Q: What does GGA-PBE give for LaRh3B2 (P6/mmm)?
A: The net spin moment is 0.00 μ_B/atom.

Task: estimate the r²SCAN result for rhombohedral ZrMgSc$_{2}$As$_{4}$ (R3m, rhombohedral).
Answer: net spin moment 0.00 μ_B/atom

Q: What does r²SCAN give for orthorhombic NiLuSi (Pnma, orthorhombic)?
A: The net spin moment is 0.00 μ_B/atom.

Q: What does r²SCAN give for tetragonal ordered W$_{0.5}$Mo$_{0.5}$B (I4$_{1}$md, tetragonal)?
A: The net spin moment is 0.00 μ_B/atom.

Q: What does GGA-PBE give for Ba3Mo4Ir2P6 (I4/mmm)?
A: The net spin moment is 0.00 μ_B/atom.

Q: What does r²SCAN give for rhombohedral ordered Rb$_{0.5}$Li$_{0.5}$ScO$_{2}$ (R3m, rhombohedral)?
A: The net spin moment is 0.00 μ_B/atom.

Task: estimate the r2SCAN+U result for double perovskite MoMnBa$_{2}$O$_{6}$.
Answer: net spin moment 0.00 μ_B/atom

Q: What does r²SCAN give for Ca2IrGaC6 (R3m)?
A: The net spin moment is 0.00 μ_B/atom.

Q: What does r2SCAN+rVV10 give for PbCl2-type BaBrCl (Pnma)?
A: The net spin moment is 0.00 μ_B/atom.

Q: What does r²SCAN give for hexagonal NiMg$_{2}$?
A: The net spin moment is 0.00 μ_B/atom.

Q: What does GGA-PBE give for tetragonal Ga$_{2}$Ir$_{2}$Ba (P4/nmm, tetragonal)?
A: The net spin moment is 0.00 μ_B/atom.

Task: estimate the r2SCAN+rVV10 result for tetragonal niobyl phosphate (NbO(PO$_{4}$)) (P4/n, tetragonal).
Answer: net spin moment 0.00 μ_B/atom

Task: estimate the r2SCAN+rVV10 result for hexagonal BiLaCl$_{6}$ (P-6, hexagonal).
Answer: net spin moment 0.00 μ_B/atom

Task: estimate the r²SCAN result for orthorhombic ordered Cs$_{0.5}$Rb$_{0.5}$NbN$_{2}$ (Pbca, orthorhombic).
Answer: net spin moment 0.00 μ_B/atom

Task: estimate the r²SCAN result for monoclinic V$_{2}$Nb$_{2}$N$_{5}$ (C2/m, monoclinic).
Answer: net spin moment 0.00 μ_B/atom

Task: estimate the r2SCAN+rVV10 result for monoclinic Ir$_{2}$BaGe$_{2}$ (P2$_{1}$/c, monoclinic).
Answer: net spin moment 0.00 μ_B/atom

Q: What does r²SCAN give for HfVMoGa4 (I-4m2) (remark: the magnetic order is undecided)?
A: The net spin moment is 0.00 μ_B/atom.

Task: estimate the r2SCAN+rVV10 result for BaUO4 (P21/c).
Answer: net spin moment 0.00 μ_B/atom

Q: What does r²SCAN give for trigonal Mg$_{2}$CaAs$_{2}$ (P-3m1, trigonal)?
A: The net spin moment is 0.00 μ_B/atom.

Task: estimate the HSE06+D3 result for kesterite CZGS.
Answer: net spin moment 0.00 μ_B/atom

Task: estimate the r²SCAN result for hexagonal TcMo$_{2}$C$_{3}$ (P-62m, hexagonal).
Answer: net spin moment 0.00 μ_B/atom

Q: What does r2SCAN+rVV10 give for trigonal Tl$_{2}$Si$_{2}$O$_{5}$ (P321, trigonal)?
A: The net spin moment is 0.00 μ_B/atom.

Q: What does r²SCAN give for cubic Nb$_{3}$Sb (Pm-3n, cubic)?
A: The net spin moment is 0.00 μ_B/atom.

Task: estimate the r²SCAN result for rhombohedral SnHgF$_{6}$ (R-3, rhombohedral).
Answer: net spin moment 0.00 μ_B/atom

Task: estimate the r²SCAN result for tetragonal InPd$_{2}$Dy$_{5}$ (P4/mmm, tetragonal) (remark: 4f moments left out; the magnetic order is undecided).
Answer: net spin moment 0.27 μ_B/atom

Task: estimate the HSE06+D3 result for tetragonal aluminum monoxycarbide (Al$_{2}$CO) (P-4m2, tetragonal).
Answer: net spin moment 0.00 μ_B/atom

Q: What does r²SCAN give for rock-salt LaSb (Fm-3m)?
A: The net spin moment is 0.00 μ_B/atom.

Q: What does r2SCAN+rVV10 give for tetragonal B$_{2}$AsP (I-42d, tetragonal)?
A: The net spin moment is 0.00 μ_B/atom.

Task: estimate the r²SCAN result for tetragonal ordered Rb$_{0.5}$Na$_{0.5}$AlGe$_{0.5}$Si$_{0.5}$ (P4/nmm, tetragonal).
Answer: net spin moment 0.00 μ_B/atom

Q: What does r²SCAN give for orthorhombic NiLuSi$_{3}$ (Cmmm, orthorhombic)?
A: The net spin moment is 0.00 μ_B/atom.

Task: estimate the r²SCAN result for orthorhombic BaI$_{2}$·H$_{2}$O (Pnma, orthorhombic).
Answer: net spin moment 0.00 μ_B/atom

Q: What does r²SCAN give for Zr2Ga6H (Amm2)?
A: The net spin moment is 0.00 μ_B/atom.